First-principles data

Q: What does ωB97X-D3(BJ) give for the gas-phase protolysis SiH(N(CH3)2)3 + CH3SH → SiH(N(CH3)2)2(SCH3) + HN(CH3)2?
A: The Si–S internuclear separation for the new bond in the first-listed product is 2.13 Å, the Mayer bond order of the new Si-S bond in the first product is 1.13, the Hirshfeld atomic charge of silicon in product 1 is 0.36 e, the interatomic distance R(H-N) of the newly created bond in the second product is 1.01 Å and the Mayer's bond order for the new hydrogen-nitrogen bond in the second-listed product is 0.98.